At the PBEsol level, α-PbO2-type TiO2 with 2 Si for Ti in 8 formula units (one quasi-random cell, stress-free) (remark: the same calculation in r2SCAN+rVV10 missed its lab check; these methods wrongly put other TiO2 phases below rutile; the α-PbO2-type cell's phonons weren't tested) shows an E_rel (rutile reference) of -26.5 meV per formula unit.
According to r²SCAN+rVV10 with spin–orbit coupling, the Y adatom defect in free-standing monolayer MoS2 (2H phase) (remark: such values missed their lab check) has an E(2+/+) - E_VBM of 0.19 eV, an E_CBM - E(2+/+) of 1.54 eV and a (+2/+1) charge transition level relative to the vacuum level of -5.93 eV.
According to rev-vdW-DF2//r²SCAN+rVV10, the reaction ZnH* + F* + H2(g) → ZnH2* + HF(g) at a top Zn atom (originally bonded to 4 F and 1 O) on fluorinated wurtzite ZnO(10-10), with 11.9 F per nm² (1.34 nm² cell) (remark: not checked against measurements; a state may be metastable; the surface is metastable, as it has a lower form) has a reaction energy of the ligand's uptake of 0.67 eV.
At the r2SCAN level, Si on Ga's site next to a vacancy of Ga in InGaZnO4 (space group P2/m) (Ga and Zn ordered in rows, charge -2, C1 symmetry, atom: the defect's Si, with 4 O as neighbours) shows an ωE (stiffest axis, all other atoms clamped) of 706 cm^-1, an Einstein wavenumber along the intermediate principal axis (all other atoms fixed) of 614 cm^-1 and a lowest principal Einstein frequency of the atom with the rest of the lattice held fixed of 541 cm^-1.
At the r²SCAN+rVV10 level, the 5-cation-layer rutile (P42/mnm) SnO2(101) slab in vacuum (clean surface) (remark: not checked against measurements) shows an average bond length of 2-fold coordinated surface O of 1.99 angstrom, an average Bader charge of surface O_2c of -1.20 e, an average bond length of 3-fold coordinated surface O of 2.13 angstrom and an average Bader charge of surface O_3c of -1.26 e.
According to ωB97X-D3(BJ), gaseous RhBr(CO)⁺ (doublet, cation of: bromo(carbonyl)rhodium) has a zero-point energy correction of 0.243 eV.
At the RPBE on r²SCAN geometries level, Na diffusion by exchange with a vacancy in tungsten monocarbide (space group P-6m2) (W-site substitutional–vacancy pair, vacancy also on the W site) (remark: not checked against measurements; activation energies built on it missed their lab check) shows a migration energy in the (001) plane of 3.80 eV, an upper-bound activation energy for migration in three dimensions of 4.12 eV and an energy of the highest solute–vacancy exchange transition state above the lowest-energy solute–vacancy pair of 1.16 eV.
According to harmonic transition-state theory on optB88-vdW//rev-vdW-DF2, AlH(CH3)Cl* → AlHCl* + CH3* on Al/Co-terminated CoAl(110) (remark: the same calculation in rev-vdW-DF2 missed its lab check on barriers; no saddle, as the path falls straight to the products) has a log10 of the forward rate constant in s⁻¹ at 200 °C of 9.1, a log10 of the forward rate constant in s⁻¹ at 300 °C of 9.7, a log10 of the forward rate constant in s⁻¹ at 400 °C of 10.0, a log10 of the site-normalized backward rate constant in s⁻¹ at unit coverages, 300 °C of 8.9 and a log10 of the reaction probability per incident gas molecule at 300 °C of 0.0.
According to RPBE//r²SCAN+rVV10, the etch step *PtCl + *Cl → PtCl2(g) (the Pt is an adatom, and takes Cl from the terrace) on Pt(111) with 3.7 Cl/nm² on the terrace (1.07 nm² slab cell) (remark: not checked against measurements; a higher saddle may lie on the way; its electronic state is in doubt; the saddle may be that of another motion) has an activation barrier of 0.33 eV and a reverse barrier from the adsorbed products of 0.42 eV.
At the LAK on r²SCAN geometries level, an O atom (bonded to 4 Ga at 1.92 to 2.24 Å) in amorphous-phase Ga2O3 (quenched sample no. 2, free of defects) (remark: such values missed their lab check; a learned potential made the glass) shows an electric quadrupole coupling constant C_Q of the O-17 nucleus of -2.58 MHz.
At the r²SCAN with semicore states level, a Zn atom (bonded to 4 O at 1.93 to 1.99 Å) in amorphous In-Ga-Zn oxide (In:Ga:Zn = 2:1:3) (defect-free, quenched sample 1) (remark: such values missed their lab check; a learned potential made the glass) shows a ⁶⁷Zn quadrupole coupling C_Q (eQV_zz/h) of -14.6 MHz.
According to r²SCAN ΔSCF, a Zn atom (neighbours O at 1.91, 2.04 and 2.04 Å; H at 1.71 Å; nearest metal Zn at 2.78 Å; 1.71 Å from the defect) at an O vacancy holding two H (charge +2; as one H on metal and a hydroxyl; the missing O was bonded to 1 In, 1 Ga and 2 Zn; nearest metals Zn at 1.8 Å, Zn at 2.0 Å, Ga at 2.2 Å, In at 2.9 Å and Zn at 3.3 Å) in amorphous In-Ga-Zn oxide (In:Ga:Zn = 2:1:2) (remark: not checked against measurements; a learned potential made the glass; without the cell's charged background, about 0.2 eV higher per unit of positive charge) has a zinc 2p core-level binding energy minus its mean value in the film without defects of 0.50 eV.
According to r²SCAN-D4/SMD//B3LYP-D4, the aqueous cleavage of the Si-O bond of Si(NHSiH3)2(OH)-OSiH3 (a cluster model of silicon oxynitride) by water (helped by H3PO4) (3 further explicit waters, etchant at 1 mol/L, associative path) (remark: this method missed its lab check) has a Δ‡G at 25 °C (greatest increase from the reactants or any preceding local minimum) of 62.9 kJ/mol and a log10 of the Eyring rate constant per bond (s⁻¹) at 25 °C and 1 M etchant of 1.8.
At the LAK on r²SCAN geometries level, a Zn atom (bonded to 4 O; 3.22 Å from the defect) at an O vacancy (charge +2; the missing O was bonded to 2 In and 1 Zn; nearest metals Zn at 2.2 Å, In at 2.3 Å, In at 2.7 Å, Zn at 3.2 Å and In at 3.3 Å) in amorphous mixed oxide of indium, gallium and zinc in the atomic proportions 5:1:3 (remark: such values missed their lab check; a learned potential made the glass) shows a ⁶⁷Zn quadrupole coupling C_Q (eQV_zz/h) of -17.8 MHz.
According to HSE06, O vacancy decorated with 2 H atoms near the amorphous Al2O3/amorphous In3GaZn2O8 interface (2.6 Å into the a-In3GaZn2O8 from interface 1) (remark: one site in one model; the passivant doesn't stay bonded at the defect; includes a wider rearrangement of the stack; not checked against measurements) has a passivation energy gain relative to 2 free H atoms (positive = bound), for the Fermi level at EC in a-In3GaZn2O8 of 5.54 eV.
At the r2SCAN level, an extra Cu atom in amorphous LaAlO3 (charge +1, mean over cells) (remark: a learned potential made the glass) shows a Cu Bader charge, transition-state configuration of migration of 0.61 e, a total magnetic moment at the transition state of migration of 0 μ_B, a Cu nearest-neighbor distance at the top of the migration barrier of 1.82 angstrom and a distortion energy of the amorphous matrix at the saddle point for migration of 1.90 eV.
According to ωB97M-V//r²SCAN+rVV10, the reaction Co* + 2 Cl* + CH4(g) → Co vacancy + CoCl(CH3)(g) + HCl(g) at a top Co atom (originally bonded to 5 Cl) on CoCl2(10-14) (1.49 nm² cell) (remark: r2SCAN+rVV10 missed its lab check on which materials etch) has an overall energy of reaction per atom etched of 5.03 eV.
At the r²SCAN+rVV10 level, an O vacancy near the interface of amorphous Al2O3 on amorphous InGaZnO4 (0.4 Å into the amorphous Al2O3 from interface 2, total charge 0, reaction: the O vacancy + H2 → 2 H on its cations) (remark: one path at one site in one model; the H2 is bound to the site; the start is hardly a minimum; not checked against measurements) shows an activation barrier in the forward direction of 0.01 eV and a ΔE = E_final − E_initial of -0.98 eV.
At the r²SCAN+rVV10 level, an F atom (bonded to C) of gaseous fluoromethane (CH3F) (one molecule in free space) shows a d(F–C) of 1.39 angstrom.
According to PBE0-D3(BJ), the gas-phase reaction SnCl3(OiPr) → SnCl2(OiPr) + Cl has a Sn-Cl bond length to the leaving ligand in the reactant of 2.304 angstrom, a total Wiberg-Mayer bond order to the leaving ligand of 0.82, a relaxed force constant (1/compliance constant) of the scissile bond of 236 N/m, a Σq_Bader over the atoms of the leaving ligand, reactant state of -0.54 e and an electronic dissociation energy to unrelaxed fragments of 363 kJ/mol.
At the r²SCAN+rVV10 level, the 180° polarization domain wall with (100) as its wall plane in ferroelectric tetragonal BaTiO3 (biaxially strained by -1% in the plane perpendicular to the polarization) shows a mean Ti bond length in the bulk-like region of a domain of 2.001 angstrom, a mean Ba bond length in the bulk-like region of a domain of 2.826 angstrom, an average bond length of Ti at the domain wall of 2.001 angstrom, an average bond length of Ba at the domain wall of 2.825 angstrom, a d_mean(Ba) at the domain-wall-motion transition state of 2.824 angstrom and a d_mean(Ti) at the domain-wall-motion transition state of 1.995 angstrom.
According to DD-PBE0 on HSE06 geometries, an As atom occupying a N lattice site in β-trisilicon tetranitride (charge -1, spin 1/2, on the N site with 3 Si at a mean 1.74 Å, about C1 symmetry, nucleus: Si with 4 N at 1.70 to 1.73 Å, 4.75 Å from the atom with the most spin) (remark: this charge is never the stable one; the isotropic part lacks core polarization) has a ²⁹Si Fermi contact term of -70.3 MHz and a ²⁹Si dipolar hyperfine coupling T (A∥ = a_iso + 2T) of -3.42 MHz.
At the r²SCAN+rVV10 level, the band of the Si-H stretch of SiH3 bonded to Ge (2 modes per cell) at the reacting site after the step SiH4(g) → SiH3* + H* (at two bonded surface atoms (bare Ge and bare Ge)) on Si(110) slab with H atoms on the remaining surface sites (1.3 nm² per periodic cell) (remark: the product may have lower forms) shows a lower end of the band's harmonic frequency range of 2197 cm^-1, a harmonic frequency ω of the band's highest-frequency mode of 2214 cm^-1, a harmonic wavenumber ν̃ probed by a surface-normal electric field of 2197 cm^-1 and a harmonic wavenumber for an electric field parallel to the surface of 2213 cm^-1.
According to r2SCAN, a Zn atom (bonded to 4 O at 1.96 to 2.11 Å) in amorphous mixed oxide of indium, gallium and zinc in the atomic proportions 1:1:2 (quenched sample no. 6, free of defects) (remark: such values missed their lab check; a learned potential made the glass) has a ⁶⁷Zn quadrupole coupling C_Q (eQV_zz/h) of 25.9 MHz and a quadrupole asymmetry parameter η of 0.40.